PbGe7 [P3m1, #156], +3.6% uniaxial deformation along [1-100]; DFT-PBE; near-Fermi-level density of states (DOS, window half-width ≈ 0.2 eV): 0.148 states/eV per atom; applied uniaxial stress (σ > 0 for tension): 2.837 GPa
Sb4S3SeTe2, 2D slab; DFT-PBEsol (remark: doubtful); ionisation energy: 5.2 eV
VWS3Se [P3m1]; optB88-vdW; calculated energy gap: 0.0 eV
CuO [P4_2/mmc, #131], ε_biax = +0.8% in the (001) plane; PET-MAD-S 1.6 (machine-learned potential); E_strain: 0.776 meV/atom; average in-plane stress (σxx + σyy)/2 (tensile > 0): 1.474 GPa
Co6Pd14Sb7 [R-3, #148]; DFT-PBE; a-axis lattice constant: 11.71 angstrom; c-axis length: 10.91 angstrom
GeSc2SeTe3 [Imm2, #44]; DFT (r2SCAN); volume per atom: 28 Å³ per atom
Mo4S7Se [Cm], +1.5% uniaxial strain along [010]; r²SCAN+D3(BJ); maximum distance from S to its first-shell neighbors: 2.413 angstrom; mean lateral strain ε_lat: -0.294 %
Cs2AgBiCl6 double perovskite [Fm-3m, #225], ε_biax = -2.4% in the (111) plane; DFT-PBE; calculated smallest direct gap: 2.745 eV
Ti4Fe2In5 [P2/m]; DFT-PBE; formation energy from the elements: -0.2 eV atom⁻¹
Ga3AlO6 [R3, #146], +4.5% equibiaxial strain in (0001), other strain components zero; DFT-PBE; nearest-neighbor distance averaged over all atoms: 1.994 angstrom; shortest Al nearest-neighbour distance: 1.966 angstrom; maximum distance from Al to its first-shell neighbors: 2.038 angstrom
Ge2SSe, 2D slab; DFT-PBEsol; electron affinity (EA): 3.4 eV
Hf2Ta3C5 [R-3m, #166], ε_biax = -1% in the (0001) plane; DFT-PBEsol; calculated energy gap: 0.0 eV